{"compound": "initially bare Au(100), after adsorbing 5.9 Br per nm²", "system": "removal of one surface atom as Au(g), 1.34 nm² cell", "method": "RPBE//r²SCAN+rVV10", "remark": "not checked against measurements; an upper bound", "ΔE_removal at the most favorable site found, with any ligands drawn from the surface [eV]": 2.58}
{"compound": "4H-SiC", "system": "complex formed by substitutional O on the C site and substitutional N on the C site (OC–NC), 4H polytype, +1 charge state, C1 symmetry", "method": "PBEsol at r²SCAN's lattice", "mean O–Si distance (defect O to 3 Si neighbours) [Å]": 1.810, "mean N–Si distance (defect N to 3 Si neighbours) [Å]": 1.824}
{"compound": "AlN(10-10) surface with every topmost Al capped by one NH2 and every topmost N by one H", "system": "S atom (in SH, which has no bond to the surface; bonded to H; accepting 5 H bonds from N) of reacted H2S (split into SH (with no bond to the surface) and H (on N)), adsorbate coverage of 1.08 per nm²", "method": "r²SCAN on r²SCAN+rVV10 geometries", "remark": "other products may be lower", "ground-state q_Bader(S) [e]": -0.57, "net Bader charge of the core-ionized sulfur atom, core-hole charge included [e]": -0.33, "Bader electrons gained by the adsorbate upon core-hole creation (overestimates the charge transfer)": 0.23}
{"compound": "alpha-Al2O3", "system": "diffusion of interstitial In, path: the lowest for long-range travel along one line, charge +1", "method": "HSE06 hybrid DFT", "remark": "a rival form or path lies close; not checked against measurements", "volume of migration, defined as +∂Em/∂p [Å^3]": 2.6, "biaxial strain sensitivity of the activation energy for migration, (001) plane, tension positive [meV/%]": -309, "smallest signed change in migration barrier per unit tensile strain over all orientations, uniaxial stress along [100] [meV/%]": -163, "(∂Em/∂ε)_max over orientations, uniaxial stress along [100], tension positive [meV/%]": -10}
{"compound": "Si2CN4", "space_group": "Aea2", "system": "P on N's site, on the 8b site with 1 C neighbours at a mean 1.21 Å, with chemical potentials relative to the elements of -1.09 eV for P and 0 eV for N", "method": "r²SCAN with HSE06 band edges", "remark": "the host itself is unstable; the chemical potentials are unsure; not converged with the cell's size; not checked against measurements", "defect formation energy at the valence band maximum (q = +2) [eV]": 1.66, "defect formation energy at the valence band maximum (q = +1) [eV]": 2.53, "defect formation energy at the valence band maximum (q = 0) [eV]": 3.72, "defect formation energy E^f for a mid-gap Fermi level [eV]": 3.72}
{"compound": "TiCl4 adsorbed on Si-terminated C49-TiSi2(021) (axes a < c < b)", "method": "optB88-vdW//rev-vdW-DF2", "remark": "the same calculation in rev-vdW-DF2 missed its lab check on binding energies", "adsorption Gibbs free energy ΔG_ads(T, p) at T = 200 °C and p = 10 Pa, harmonic approximation [eV]": 0.62, "adsorption Gibbs free energy ΔG_ads(T, p) at T = 300 °C and p = 10 Pa, harmonic approximation [eV]": 0.85, "adsorption Gibbs free energy ΔG_ads(T, p) at T = 400 °C and p = 10 Pa, harmonic approximation [eV]": 1.07}
{"compound": "a-InGaZnO (In:Ga:Zn = 5:1:6)", "system": "O atom (bonded to 1 In and 3 Zn at 1.97 to 2.11 Å), defect-free, melt-quenched sample 1", "method": "r2SCAN meta-GGA", "remark": "such values missed their lab check; a learned potential made the glass", "¹⁷O quadrupolar coupling constant C_Q [MHz]": 2.16, "asymmetry parameter of the nuclear quadrupole interaction": 0.48}
{"compound": "amorphous hydrogenated silicon carbonitride (a-SiCN:H) containing 39 at.% hydrogen (Si36N22C28H54 model)", "system": "reaction Si-H + CH3OH → Si-OCH3 + H2 of one molecule with one Si-H bond, at one 1.49 Å Si–H bond selected for a low transition-state energy, attacked Si coordinated by 1 H, 2 N and 1 C, leaving H by 1 Si", "method": "rev-vdW-DF2 on r²SCAN+rVV10 geometries", "remark": "barely checked against measurements; the glass is a bond-switching model; other bonds change too; probably about 0.2 eV too low, to judge by coupled cluster on molecules", "transition state energy ETS (referenced to the free gas and pristine glass) [eV]": 1.03, "activation energy relative to the molecule's lowest-energy state next to the bond [eV]": 1.61}
{"compound": "CsCl-type TiRe", "method": "TASK", "remark": "not checked against measurements", "SF, summed over both spins [Å⁻²]": 49.0, "average Fermi velocity [×10⁵ m/s]": 8.12, "Fermi-level DOS per atom [states/(eV atom)]": 0.685}
{"compound": "amorphous SiO2 with 4.1 OH/nm²", "system": "reaction [CH3O3S]* + Hf(NMe2)4 → NMe2* + [CH3O3S]Hf(NMe2)3 (Hf(NMe2)4 = tetrakis(dimethylamido)hafnium) at a full inhibitor layer of methanesulfonic acid (bound by MeSO3H + OH* → CH3SO3* + H2O; 3.4 per nm²), less one molecule per cell,, supercell area of 1.45 nm²", "method": "optB88-vdW//r²SCAN+rVV10", "remark": "not checked against measurements; one patch of a glass that a learned potential made; the separated products may be too high; the slab has a lower form", "reaction energy from the separated reactants to the separated products [eV]": -0.65}
{"compound": "isolated Zn⁰–Sr⁰ atom pair", "system": "lowest potential curve found, separated-atom asymptote set to zero", "method": "scalar-relativistic Hartree-Fock", "remark": "not checked against measurements", "pair interaction energy at an interatomic distance of 2 Å [eV]": 5.780, "pair interaction energy at an interatomic distance of 2.2 Å [eV]": 3.625, "pair interaction energy at an interatomic distance of 2.4 Å [eV]": 2.317, "pair interaction energy at an interatomic distance of 2.6 Å [eV]": 1.549, "pair interaction energy at an interatomic distance of 2.8 Å [eV]": 1.135, "pair interaction energy at an interatomic distance of 3 Å [eV]": 0.752}
{"compound": "a 6-atom Ru cluster on Ru(0001)", "system": "unreacted with the surface", "method": "DFT (PBEsol)", "remark": "the same calculation in r2SCAN+rVV10 missed its lab check", "energy of the heaped or upright form less the flat-lying form [eV]": 1.58}
{"compound": "4H-SiC (P63mc) with As on 0.781% of the C sites (3.8×10²⁰ cm⁻³)", "system": "periodic array of neutral dopants, site beside 4 Si (hexagonal), at the undoped r2SCAN lattice, site symmetry 3m, no spin-orbit coupling", "method": "TASK on r²SCAN geometries", "remark": "not checked against measurements; another form is close in energy, and other methods may prefer it; the mass is rough, as the band is strongly mixed", "zone-folding-corrected Fermi velocity ratio vF(doped)/vF(undoped band)": 0.94}
{"compound": "RuSi", "space_group": "Pm-3m, No. 221", "system": "isolated 1.02 nm thick (100) slab, atomic layers: 7, termination: Si on both faces", "method": "PBEsol on rescaled r²SCAN geometries", "remark": "not checked against measurements", "energy ΔE above the bulk crystal at T = 0 K with diamond-phase Si as the reservoir for atoms in excess of stoichiometry [eV/atom]": 0.333, "nominal-area surface energy γ (0 K, excess atoms at the chemical potential of bulk Si in the diamond structure) [J/m2]": 2.21}
{"compound": "Si", "system": "interstitial W (W_i), μ_tot(q = +1) = 1 μB, μ_tot(q = 0) = 0 μB", "method": "r2SCAN meta-GGA", "configuration-coordinate difference ΔQ between the q = +1 and q = 0 equilibrium geometries [amu^½ Å]": 0.98, "largest shift in atomic position between the relaxed +1 and 0 charge states [Å]": 0.06}
{"compound": "gas-phase reaction InI3 + HF → InFI2 + HI", "method": "ωB97M(2)//ωB97M-V", "remark": "not checked against measurements; the saddle lies below the separated products; the barrier from the reactants' complex may be much higher", "one-step activation enthalpy at 298 K relative to the separated reactants [kJ mol⁻¹]": 48.5}